Simulation summary

When BaPtO₂ (space group Cmcm, No. 63) is calculated with r2SCAN, the ΔEf is -1.8 eV/atom.

When Fe2P-type Pd₂Ge is calculated with r2SCAN, the ΔEf is -0.5 eV/atom.

When K2GeTe3O12 (space group R-3m) is calculated with r2SCAN, the ΔEf is -1.4 eV/atom.

We ran r2SCAN on RhPd₆Cu (space group P4/mmm, No. 123) and found that its ΔEf is 0.0 eV/atom.

We ran r2SCAN on BaRhIrSn₂ (space group P4/nmm, No. 129) and found that its ΔEf is -0.6 eV/atom.

We ran r2SCAN on Ba₂Ag₃AuZn₄ (space group P4̄m2, No. 115) and found that its ΔEf is -0.3 eV/atom.

We ran r2SCAN on Nb₁₂SnSb₃ (space group Pmmm, No. 47) and found that its ΔEf is -0.3 eV/atom.

When Sr₄VMoO₈ (space group C2/m, No. 12) is calculated with r2SCAN+U, the ΔEf is -2.9 eV/atom.